First-principles data

Calculations on the gas-phase dissociative ionization e⁻ + GeH3 → GeH2⁺ (as loosely held pieces) + H + 2 e⁻ with PBE0-D3(BJ)//ωB97X-D3(BJ) (remark: not checked against measurements) yield a thermodynamic threshold energy at 0 K of 11.25 eV.
Calculations on Si–O bond cleavage in the low-k organosilicate cluster model Si(CH3)3–OSiH3 by HF with H3PO4 in aqueous solution (3 further explicit waters, etchant at 1 mol/L, its parts already together, direct path with no adduct) with PBE0-D3(BJ)/SMD//B3LYP-D4 (remark: this method missed its lab check; the change with temperature is unreliable) yield a log₁₀(k_TST/s⁻¹) per bond (80 °C, [preassociated etchant] = 1 M) of -3.6 and a log₁₀(k_TST/s⁻¹) per bond (160 °C, [preassociated etchant] = 1 M) of -2.5.
Calculations on the Mo_C defect in 4H-SiC (4H polytype, hexagonal (h) C site, charge +2, Mo relaxed off the site, like an interstitial beside a vacancy, no free-carrier scattering, 1e20 defects/cm³, averaged over directions) with r²SCAN + T-matrix and Boltzmann transport (remark: this method missed its lab check on dopants that give free carriers) yield a κ_lat at 300 K with the defects modeled as pure mass disorder of 173 W/(m K).
Calculations on the reaction MoOCl4 → MoOCl3* + Cl* at a full inhibitor layer of 3-hexyne (bound by hexyne → C6H9* + ½ H2; 3.3 per nm²) on bare (110) face of molybdenum (1.54 nm² cell) with optB88-vdW//r²SCAN+rVV10 (remark: not checked against measurements; a product has no bond to the surface, and might desorb) yield a reaction energy with the products still adsorbed, referenced to the separated reactants of -2.02 eV.
Calculations on N on O's site in amorphous In-Ga-Zn oxide (In:Ga:Zn = 3:1:1) (at an O site originally bonded to Zn at 2.00 Å, Zn at 2.06 Å, In at 2.12 Å, In at 2.21 Å) with HISS (remark: a learned potential made the glass; not checked against measurements, and a related check on crystals missed; a single hole may be bound too weakly; one site in one model) yield a charge-state transition level (0/1+) under the CBM of 0.95 eV, a charge-state transition level (1-/0) under the CBM of 1.04 eV, a charge-state transition level (0/1+) referenced to the VBM of 2.06 eV and a charge-state transition level (1-/0) referenced to the VBM of 1.96 eV.
Calculations on a free-standing [2-1-10] NW (diameter 1.27 nm) of Co [P63/mmc, no. 194] (30 atoms per repeat) with GGA-PBEsol (remark: not checked against measurements) yield an E − E_bulk per atom at 0 K of 0.593 eV/atom and a (E − E_bulk)/A at 0 K (A the nominal surface area) of 2.92 J/m^2.
Calculations on the first intermediate in the aqueous cleavage of the Ge-O bond of GeF3-OSiH3 (a cluster model of SiGe's oxide) by F⁻ (3 further explicit waters, etchant at 1 mol/L, associative path; at this point: adduct) with ωB97M-V/SMD//B3LYP-D4 yield a WBI(Ge–O_leaving) of 0.68, an IAO charge on the central Ge atom of 1.86 e and a leaving O atom charge (IAO) of -0.97 e.
Calculations on CaHfO3 perovskite ((001) film at +2% biaxial strain, space group P21/m, pseudocubic axes a ≤ b, single domain at 0 K and fixed strain) with GGA-PBEsol (remark: not checked against measurements) yield a relative permittivity normal to the film between −1 and +1 MV/cm of 23.7, an induced polarization along the film normal at E = 1 MV/cm of 2.01 μC cm⁻² and an electrostatic energy density stored at 1 MV/cm along the film normal of 1.01 J/cm³.
Calculations on HfCl4 adsorbed on a-HfO2 (6.7 OH/nm²) (1.19 nm² cell) with rev-vdW-DF2//r²SCAN+rVV10 (remark: not checked against measurements; one patch of a glass that a learned potential made) yield a ΔE_ads for the molecularly adsorbed state (negative = stable) of -2.36 eV.
Calculations on an isolated system of one neutral arsenic atom and one neutral zirconium atom (lowest electronic state found, positive if the Zr end is positive) with scalar-relativistic r²SCAN yield an electric dipole moment at an internuclear distance of 0.3 Å of -2.10 D, an electric dipole moment at an internuclear distance of 0.35 Å of -3.75 D, an electric dipole moment at an internuclear distance of 0.4 Å of 1.68 D, an electric dipole moment at an internuclear distance of 0.45 Å of 1.28 D, an electric dipole moment at an internuclear distance of 0.5 Å of 1.40 D and an electric dipole moment at an internuclear distance of 0.6 Å of 3.15 D.
With RPBE//rev-vdW-DF2, we obtain for the reaction N2H4* → 2 NH2* on Ru(10-15) (remark: not checked against measurements) a reaction energy with each species adsorbed separately of -2.49 eV.
With HSE, we obtain for wurtzite AlN with Fe on 4.17% of the cation sites (stress-free, one quasi-random Al46Fe2N48 cell) (remark: the same calculation in r2SCAN+rVV10 missed its lab check) a basal-plane high-frequency permittivity ε∞,11, 3 ∥ c of 4.26 and a high-frequency dielectric constant parallel to the c axis of 4.45.
Calculations on the Ir(C2H4)2(acac)/HCOOH thermal ALD process for Ir on Ir(111) (doses: 10 Pa for 2 s then 100 Pa for 10 s, with 5 s purges, acac: acetylacetonate) with a mean-field microkinetic model on rev-vdW-DF2 (worse than guessing on published processes) (remark: this model missed its lab check; the model has no sink for the precursor's carbon, so any that stays limits growth; the precursor may go on decomposing, so the real window may end far lower; the film may be impure) yield a lower bound of the atomic layer deposition temperature window, scanned over 50–400 °C of 350 °C.
Calculations on the initial uptake of MoCl5 after the inhibitor imidazole (100 Pa; a layer with a one-molecule gap in each cell wherever it stays) on bare Mo(110) against amorphous Si3N4 having 4.3 NH2 and 4.3 NH sites per nm² (precursor at 10 Pa) with transition-state theory on r²SCAN+rVV10 (no better than guessing on published processes) (remark: this method missed its lab check on sticking probabilities; first steps on ideal surfaces, not a film's selectivity; one patch of a glass that a learned potential made; the slab has a lower form; this approach missed its lab check on selectivity; uptake on Mo(110) may be too high; uptake on Si3N4 is rough) yield a log10 of the uptake rate ratio of Mo(110) to Si3N4 at 250 °C of 0.0, a log10 of the uptake rate ratio of Mo(110) to Si3N4 at 400 °C of 0.1 and a log10 of the uptake rate ratio of Mo(110) to Si3N4 at 550 °C of 0.5.
With r²SCAN with semicore states, we obtain for an O atom (bonded to 1 In and 2 Ga at 1.84 to 2.20 Å) in amorphous indium gallium zinc oxide with an atomic ratio of In:Ga:Zn = 1:1:2 (defect-free, quenched sample 5) (remark: such values missed their lab check; a learned potential made the glass) a nuclear quadrupole coupling constant C_Q of ¹⁷O of 5.13 MHz.
Calculations on interstitial Y in diamond cubic Si [Fd-3m] (charge 0, spin 3/2, about Td symmetry, nucleus: Si with 4 Si at 2.33 to 2.50 Å and 1 Y at 2.84 Å, 2.84 Å from the atom with the most spin, mean of 6 alike) with DD-PBE0 on HSE06 geometries (remark: the ground state is unsure; probably depends on the cell's size; the isotropic part lacks core polarization) yield an isotropic ²⁹Si hyperfine parameter A_iso of 0.86 MHz and an anisotropic part b of the silicon-29 hyperfine interaction (where A∥ = a + 2b) of -2.55 MHz.
Calculations on an O atom (bonded to 2 In, 1 Ga and 1 Zn; 2.96 Å from the defect) at an O vacancy (charge 0; the missing O was bonded to 1 Ga and 2 Zn; nearest metals Ga at 1.6 Å, Zn at 1.7 Å, Zn at 1.7 Å, Zn at 3.0 Å and Zn at 3.2 Å) in amorphous indium gallium zinc oxide with an atomic ratio of In:Ga:Zn = 5:1:3 with LAK on r²SCAN geometries (remark: such values missed their lab check; a learned potential made the glass) yield a nuclear quadrupole coupling constant C_Q of ¹⁷O of 1.71 MHz.
Calculations on Pt on Ni's site in NiAl [Pm-3m] (rich limits set by the pure elements or spontaneous vacancies, ignoring other compounds) with optB86b-vdW on r²SCAN geometries (remark: not checked against measurements) yield a heat of solution of bulk platinum at the Ni-rich limit of -0.47 eV and a heat of solution of bulk platinum at the Al-rich limit of -1.53 eV.
Calculations on an O atom (in OH; bonded to H, and to Si of the surface) of reacted acetic acid (split into C2H3O (on Co and Si) and OH (on Si)) on bare CoSi2(111), ending in a Si-Co-Si trilayer (coverage 0.91 per nm²) with r²SCAN ΔSCF on r²SCAN+rVV10 geometries (remark: not checked against measurements; other products may be lower) yield an O 1s CLS with the bare substrate's work function added, vs. gaseous AcOH (O site bonded to H and C) of -3.62 eV, an initial-state part of the O 1s shift (relative to O bonded to H and C in gaseous AcOH, after adding the adsorbate-free surface's work function) of -0.32 eV and a final-state (screening) part of the O 1s shift (relative to O bonded to H and C in gaseous AcOH, after adding the adsorbate-free surface's work function) of -3.30 eV.
With RPBE, we obtain for a single Ir adatom at a close-packed step of Ta(110) (remark: the same calculation in r2SCAN+rVV10 missed its lab check on barriers) an upper-terrace diffusion barrier (hopping) of 0.736 eV, an edge-diffusion activation barrier at the lower step edge (hop mechanism) of 0.643 eV, a step-down diffusion barrier via the hopping mechanism, relative to the upper-edge site of 1.603 eV, an Ehrlich–Schwöbel barrier via hopping (saddle-point energy at the step minus that on the terrace) of 0.913 eV, an energy barrier for an adatom at the upper step edge to descend by exchange with a step-edge atom of 0.872 eV and an Ehrlich–Schwoebel barrier for exchange (step-descent saddle energy minus terrace saddle energy) of 0.182 eV.
With rev-vdW-DF2, we obtain for SiCl2I(ads) on TiSi(210) (Si-term., b < c < a) (remark: some starts fell apart, so it may be short-lived) a shortest Si–Ti bond length between adsorbate and surface of 2.49 Å, a shortest Cl–Ti bond length between adsorbate and surface of 2.51 Å, a shortest I–Ti bond length between adsorbate and surface of 2.89 Å, a longest Cl-Si bond length in the adsorbate of 2.28 Å and a silicon–iodine bond length in the adsorbate of 2.74 Å.
With HSE06 ΔSCF on r²SCAN geometries, we obtain for an O atom (of a hydroxyl; neighbours Ga at 2.00 Å (which has 5 O), Zn at 2.04 Å (5 O), In at 2.31 Å (5 O); H at 0.972 Å; 0.97 Å from the defect) at interstitial H (charge -1; as a hydroxyl; nearest metals Ga at 2.3 Å, Ga at 2.4 Å, Zn at 2.4 Å, In at 2.6 Å and Zn at 2.7 Å) in amorphous InGaZnO4 (remark: a learned potential made the glass; it may ionize in a larger cell; metals trap two of the electrons, and in HSE06 such forms are almost never as stable as charge +1; includes a lasting rearrangement of the glass; without the cell's charged background, about 0.2 eV higher per unit of positive charge) a ΔEB(O 1s) with respect to the pristine-film O average of 0.75 eV.
Calculations on LiTaO3 [R3c, no. 161] (LiNbO3-type structure, in tension along [10-11], other stresses relaxed) with r²SCAN yield a Li-O bond length (most elongated bond of this type) under a tensile strain of 0% of 2.034 Å, a Li-O bond length (most elongated bond of this type) under a tensile strain of 1% of 2.052 Å, a Li-O bond length (most elongated bond of this type) under a tensile strain of 2.5% of 2.087 Å, a Li-O bond length (most elongated bond of this type) under a tensile strain of 5% of 2.164 Å, a Li-O bond length (most elongated bond of this type) under a tensile strain of 7.5% of 2.328 Å and a Li-O bond length (most elongated bond of this type) under a tensile strain of 8.8% of 2.500 Å.
With PBE0-D3(BJ), we obtain for gaseous TiH(NEtMe)3 a dipole moment of 2.21 D, a HOMO energy level of -6.25 eV, a calculated HOMO–LUMO gap of 5.73 eV, an E_ZPE of 884.0 kJ mol⁻¹, a standard-state entropy at 298 K of 590 J/(mol K) and a harmonic frequency of the mode with the highest IR intensity of 2984 cm-1.